First-principles data

Q: What does LDA on r²SCAN+rVV10 geometries give for a substrate-free Hf0.5Zr0.5O2 film 8 cation layers thick, cut parallel to the (100) plane of the antipolar Pbca crystal (clean slab, Hf and Zr on alternating planes, indexed to a 10.0 × 5.2 × 5.1 Å bulk cell) (remark: not checked against measurements)?
A: The surface energy (mean of both faces) is 2.05 J m⁻², the energy with respect to the bulk monoclinic (P21/c) phase is 451.4 meV per cation, the parent bulk phase energy with the monoclinic (P21/c) bulk set to zero is 26.8 meV per cation and the absolute vacuum-level difference between the two surfaces is 0.00 eV.

Q: What does one-shot HSE06 on r²SCAN+rVV10 orbitals and geometries give for an unsupported 4-cation-layer HfO2 (110) slab cleaved from the monoclinic P21/c phase (pristine surface) (remark: not checked against measurements)?
A: The surface energy (mean of both faces) is 1.45 J m⁻² and the energy with respect to the bulk monoclinic (P21/c) phase is 855.0 meV per cation.

Task: estimate the HSE06 on r²SCAN+rVV10 geometries result for a free-standing (011) film of 8 cation layers cut from polar orthorhombic (Pca21) ZrO2 (polar axis c, with 1 × (O replaced by N on the positive face and H⁺ added on the negative face) per 38 Å² cell) (remark: not checked against measurements).
Answer: surface energy (mean of both faces, relative to the crystal and free NH3 and H2O at 0 K) 1.68 J m⁻², E_form referenced to monoclinic P21/c bulk and free molecular NH3 and H2O at 0 K 557.1 meV per cation and parent bulk phase energy with the monoclinic (P21/c) bulk set to zero 62.7 meV per cation

Task: estimate the LDA on r²SCAN+rVV10 geometries result for an unsupported ultrathin film of rutile-phase TiO2 (P42/mnm) consisting of 10 cation planes parallel to (001) (2×2 surface unit cell, area 84 Å², H2O adsorbed on both sides, 2 on each) (remark: the same calculation in r2SCAN+rVV10 missed its lab check).
Answer: surface energy (mean of both faces, relative to the crystal and free H2O at 0 K) 1.00 J m⁻² and ΔE per adsorbed H2O with respect to the clean film (negative when adsorption is favored) -1.551 eV